Ho-doped m-HfO₂ (P21/c), 18.8 cat% Ho, with 4.69% compensating O vacancies, stress-free, Hf₂₆Ho₆O₆₁ SQS supercell, one configuration by r2SCAN+rVV10 => effective coordination number of Ho 6.6, average bond length of Ho 2.276 Å, effective coordination number of Hf 6.4, average bond length of Hf 2.116 Å, effective coordination number of O 3.3, average bond length of O 2.137 Å